Task: estimate the G₀W₀@r2SCAN + r2SCAN relaxation energies result for Pt$_\text{Al}$ in ordered Sc$_{0.125}$Al$_{0.875}$N (space group No. 8) (an ordered alloy, on the 2a site with 4 N neighbours at a mean 1.91 Å) (remark: spin-orbit coupling matters here, and is left out; less sure for a partly filled d or f shell; an unsure finite-size correction; the host's gap may be too narrow; not converged with the cell's size; not checked against measurements).
Answer: transition level above valence band (-2/-3) 4.32 eV

Task: estimate the RPBE//r2SCAN+rVV10 result for the reaction O-Zr(NEt2)3* + H2O → O-Zr(NEt2)2(OH)* + HNEt2 (co-reactant's ligand exchange; following O-H* + Zr(NEt2)4 → O-Zr(NEt2)3* + HNEt2; the grafted Zr is bonded to two O of the surface) on hydroxylated monoclinic ZrO2(-111), with 4.5 bridging OH per nm² (1.33 nm² cell) (remark: r2SCAN+rVV10 missed its lab check on barriers; other bonds change too; the barrier may be largely the molecule's release from another site).
Answer: reverse barrier (from the adsorbed products) 0.87 eV

Task: estimate the LDA on r2SCAN+rVV10 geometries result for a shorted capacitor of tetragonal (P42/nmc) HfO2 (100) between O-ended RuO2(100) electrodes (8 cation planes thick, clamped to the polar phase's lattice, pseudocubic indices, fourfold axis in the plane along the polar phase's long axis, rutile RuO2 strained to fit the film, abrupt single-domain model) (remark: the same calculation in HSE06 missed its lab check; the film's middle turned polar; an electrode reconstructed).
Answer: electron barrier (mean of both interfaces) 2.54 eV and hole barrier (mean of both interfaces) 1.71 eV

Q: What does RPBE on rescaled r2SCAN geometries give for B trapped at a vacancy of Nb in NbC (space group Fm-3m) (B next to 3 C, including the vacancy's formation, B taken from B2H6 with release of H2, removed Nb referred to the pure element) (remark: not checked against measurements; the defect's cell may have distorted, which slightly raises its energy)?
A: The solution energy (without zero-point energy) is 4.46 eV and the solution energy (with zero-point energy from r2SCAN) is 4.15 eV.

Task: estimate the PBEsol ΔSCF on r2SCAN+rVV10 geometries result for a C atom (in C4H12NO3Si; bonded to 2 H, N and C) of the adsorbed product of the step O-SiH2(NEt2)* + O3 → O-SiH2(NEtCHMe-OOOH)* (earlier: SiH2(NEt2)2 binds at O-H and loses NEt2 as HNEt2) on α-cristobalite SiO$_2$(101) slab with single (Q3) silanols at a coverage of 4.9 nm⁻² (coverage 0.61 per nm²) (remark: not checked against measurements; the product may have lower forms).
Answer: core-level C 1s binding-energy shift (relative to C bonded to 2 H, N and C in gaseous SiH2(NEt2)2) 0.21 eV

Q: What does rev-vdW-DF2 give for CF$_2$O* → CF$_2$* + O* on Ir(100) (remark: this method missed its lab check)?
A: The activation barrier from the adsorbed reactant is 0.53 eV and the energy of the transition state relative to the gas-phase reactant is -0.13 eV.

Q: What does RPBE//r2SCAN+rVV10 give for the reconstructed, fluorinated β-Ga$_2$O$_3$(010) surface with both terminal and bridging F, in which 0.7 O per nm² have each been replaced by 2 F (1.37 nm² cell) (remark: a rebuilt layer, which a real surface needn't reach)?
A: The shift of the vacuum level from the unmodified surface (against the potential deep in the slab) is 0.10 eV.

Task: estimate the r2SCAN+rVV10 result for interfacial Cl in the Mo(110)/two-layer graphene coincidence supercell (one solute atom per 1.12 nm², matched at 16:22 surface cells, rotated by 6.2°, graphene strained by -0.1% and -2.6%) (remark: not checked against measurements; an idealized interface, with no sites tried inside the graphene; a lower, rearranged form isn't counted).
Answer: free-surface segregation energy from a substitutional site in bulk Mo (negative if bound) (solute on the Mo fracture surface) -6.33 eV

Q: What does HSE06-D3(BJ)//r2SCAN+rVV10 with a ωB97M-V cluster correction give for the reaction N-H* + SnMe4 → N-SnMe3* + CH4 (first ligand exchange) on β-Si3N4(0001) with 6.0 NH2 and 6.0 NH per nm² (1.50 nm² cell) (remark: r2SCAN+rVV10 missed its lab check on barriers)?
A: The activation barrier (from the adsorbed state) is 2.02 eV, the transition-state energy (relative to the separated reactants) is 1.48 eV, the reverse barrier (from the adsorbed products) is 2.40 eV and the overall barrier (largest rise from any state to a later one, desorption included) is 2.02 eV.

Q: What does ωB97M-V/SMD//B3LYP-D4 give for the wet chemical oxidation of the Si-Si bond in silicon (cluster model Si(SiH$_3$)F$_2$-SiH$_3$) by aqueous HO$_2$⁻ (1 further explicit water, etchant at 1 mol/L, multistep oxidation) (remark: this method missed its lab check; with so few waters the separated reactants lie too high, so the etchant seems too reactive)?
A: The Gibbs energy of the fourth transition state relative to the separated reactants (2 Si-O bonds form, Si-Si breaks, O-O breaks and H transfer, 25 °C) is -31.7 kJ/mol and the Gibbs energy of the product complex relative to the separated reactants (25 °C) is -614.0 kJ/mol.

Q: What does DD-RSH-CAM give for B$_\text{S}$ in CdI2-type hafnium disulfide (remark: a charge may not be stable)?
A: The transition level above valence band (+1/-2) is 1.83 eV, the transition level below conduction band (+1/-2) is 0.24 eV, the transition level above valence band (-2/-3) is 1.98 eV and the transition level below conduction band (-2/-3) is 0.08 eV.

Task: estimate the DD-RSH-CAM result for W$_\text{Al}$ in luzonite Ga$_{0.75}$Al$_{0.25}$As (space group No. 215) (an ordered alloy).
Answer: zero phonon line (hole capture at charge 0) 1.09 eV, relaxation energy (hole capture at charge 0) 0.07 eV, emission peak if radiative (hole capture at charge 0) 1.03 eV and emission width at 300 K (hole capture at charge 0) 0.14 eV